TlO4Br in Pnma, (001) surface, 3.8 Å film; sX-LDA; calculated direct band gap: 5.227 eV
ordered Ba0.75Sr0.25PtTe in No. 12; PBEsol; Hill-averaged shear modulus GH: 27.66 GPa; E_Hill: 72.73 GPa; maximum zone-centre vibrational frequency of the computational cell: 170.2 1/cm; energy relative to the composition-weighted average of BaPtTe and SrPtTe in their P63/mmc forms: 3.790 meV/atom; isotropic Poisson ratio (VRH): 0.315; aggregate compressional wave velocity VP: 3.373 km/s
FeAl in No. 221, Cd_Al center, 1 of 16 replaced; PBEsol+DMFT; long-time d-shell moment in the paramagnet (maximum over sites): 0.963 μ_B; largest instantaneous d-shell magnetic moment: 1.891 μ_B
ordered CdS0.25Se0.75 in No. 38, neutral S_i center, 32-atom host supercell; r2SCANh; calculated largest energy gap near the Fermi level: 1.624 eV; calculated energy separation between the highest filled and lowest empty states: 1.624 eV
ZrMo3S5Te3 in P3m1, Se substituting for S (site 4 of 5), 1 in 20; PET-OMat-S (machine-learned potential) (remark: doubtful: it includes the strain energy of another functional's geometry); ΔE_sub: 0.49 eV
A15 Nb3Sn, Na_Sn center, x_Na = 25%; HSE06; density of electronic states g(E) within roughly 0.4 eV on either side of the Fermi level: 0.884 states/eV per atom
MgSn7O8 in No. 107, Bi_Sn center (site 4 of 7), 1 of 14 replaced; r2SCAN+D3(BJ); calculated energy separation between the highest filled and lowest empty states: 0.000 eV
In2Al2Ga2Te5Se in No. 8; LDA (remark: doubtful: it includes the strain energy of another functional's geometry); heat of formation: -0.33 eV/atom
Si5C3 in No. 156, neutral C_i center, 32-atom supercell, Si-rich conditions; PBEsol; E_f: 1.09 eV
Mo2Rh2Pt5 in No. 12, (100) surface plane, 8.2-Å-thick slab; r2SCAN; specific surface energy: 2.28 J/m2
W2Rh3Zn in No. 123, (110) surface plane, 5.9-Å-thick slab; HSE06; calculated band-gap energy: 0.00 eV
Cs2TlAs in No. 38; r2SCAN; heat of formation: -0.43 eV/atom
HfRu2Ge in No. 225, (110) surface plane, 6.6-Å-thick slab; r2SCAN+SOC (remark: doubtful); density of electronic states g(E) within roughly 0.2 eV on either side of the Fermi level: 0.674 states/eV per atom
Bi3Te2Se in P-3m1, neutral Te-on-Se antisite, 36-atom cell; rVV10; calculated energy separation between the highest filled and lowest empty states: 0.000 eV
NaMgSb in No. 129, (001) surface plane, 7.6-Å-thick slab; PBEsol; electron affinity (EA): 1.90 eV
MnGa2O4 in C2/m, (110) surface, 8.6 Å film; r2SCAN (remark: not the ground state); electron affinity (EA): 3.86 eV